DFT results

magnesium oxide, nearest-neighbor B_Mg–Sc_Mg pair, charge +1, Cs symmetry, local vibrational mode: the 3rd highest of 3
functional: r²SCAN
angle of the motion from a ⟨100⟩ direction (for the defect's B): 12 degrees